Calculated properties

compound	space group	system	method	remark	result
CsCdBr<sub>2</sub>Cl	P4/mmm	-	LDA	doubtful: it includes the strain energy of another functional's geometry	mixing energy relative to CsCdCl<sub>3</sub> and CsCdBr<sub>3</sub> in the Pm-3m structure 4.569 meV atom⁻¹
Zr<sub>5</sub>Ru	P4/mmm	neutral V<sub>Zr</sub> defect (site 1 of 3), 24-atom supercell	HSEsol	doubtful: the average over energy may be far from the value at the Fermi level itself, and can even change the other way	DOS within ~0.4 eV of E<sub>F</sub> 0.886 states/eV per atom
ordered AgGaSe<sub>1.75</sub>S<sub>0.25</sub>	P1	-	SevenNet-0 (machine-learned potential)	-	formation enthalpy -0.47 eV per atom
Ti4Al3	P63/m	(0001) surface, 4.5 Å film	HSE06	-	DOS within ~0.2 eV of E<sub>F</sub> 0.881 states/eV per atom
ordered Sr<sub>0.5</sub>Ca<sub>0.5</sub>Ag	-	(110)-oriented film, thickness t ≈ 11 Å	HSE06	-	work function φ 2.61 eV
Co<sub>4</sub>ZnSi<sub>3</sub>	R3	neutral Zn<sub>Co</sub> defect (next to 6 Co, 5 Si and 2 Zn), 32-atom simulation cell, with respect to the elemental phases	PET-OMat-S (machine-learned potential)	-	ΔE<sub>f</sub> 1.04 eV
Y<sub>2</sub>NiZnO<sub>6</sub>	R-3	-	PBEsol	doubtful	m<sub>h</sub>* (harmonic average over directions) 2.636 mₑ
Zr<sub>5</sub>Sb<sub>3</sub>As	P6<sub>3</sub>/mcm	-	r²SCAN	-	lattice parameter a 8.639 Å; unit-cell edge length c 5.936 Å